Calculated properties

Stillinger-Weber (force field) gives ordered Cd<sub>0.5</sub>Zn<sub>0.5</sub>S [P-4m2] (biaxially strained by +0.5% in the (110) plane) an energy difference ΔE with respect to the unstrained lattice of 0.360 meV per atom and a direction-averaged in-plane stress σ<sub>ip</sub> (positive for tension) of 0.524 GPa.

DFT-PBE gives SnC (tin carbide) [P6<sub>3</sub>mc] ([1-100] axis strained uniaxially by +3%) a volume per atom of 16.7 Å3/atom.

PET-OMat-S (machine-learned potential) predicts that MgAl<sub>2</sub>CGe [P3m1] (remark: without LO-TO splitting) has a highest phonon wavenumber at q = 0 (without LO–TO splitting) of 495 cm-1.

revPBE gives MnB4 [Pnnm] (spins ferromagnetic) a DOS within ~0.4 eV of E<sub>F</sub> of 0.199 states/eV per atom, a near-E<sub>F</sub> spin polarization of -2.59 % and a largest on-site spin moment of 0.599 μB.

HSE06@PBE predicts that ordered SnS<sub>0.25</sub>Se<sub>0.375</sub>Te<sub>0.375</sub> [Pmm2] (remark: doubtful: the gap is so narrow that the bands may be crossed or inverted) has a computed minimum direct energy gap of 0.386 eV.

rVV10 gives ScBN<sub>2</sub> [C2/m] (fixed AlBN<sub>2</sub> cell) an average nearest-neighbor distance ⟨d<sub>NN</sub>⟩ of 1.584 Å and an average nearest-neighbor distance at the 3-coordinate Sc site of 2.036 Å.

DFT-r2SCAN gives TaNbP2 [Imm2] (-3% biaxial strain in the (010) plane) an energy difference ΔE with respect to the unstrained lattice of 31.74 meV per atom and a direction-averaged in-plane stress σ<sub>ip</sub> (positive for tension) of -10.78 GPa.

PET-OMat-S (machine-learned potential) predicts that BaPbSr<sub>2</sub>Hf<sub>4</sub>O<sub>12</sub> [I4/mmm] has a volume per atom of 14.4 Å3/atom.

DFT-PBE predicts that ordered Hf<sub>0.5</sub>Ti<sub>0.5</sub>GeO<sub>4</sub> [Pm] ([010] axis strained uniaxially by +0.8%) (remark: doubtful) has a m<sub>e</sub>* of 5.06 m_0.

PET-MAD-S 1.6 (machine-learned potential) predicts that WTiCAl [R3m] has a volume per atom of 13.4 Å3/atom.

DFT-PBE gives Ca3ZnF8 [Cmmm] (remark: without LO-TO splitting) a highest phonon wavenumber at q = 0 (without LO–TO splitting) of 393 cm-1.

TASK gives GeSi<sub>5</sub> [P3m1] a computed minimum direct energy gap of 2.248 eV.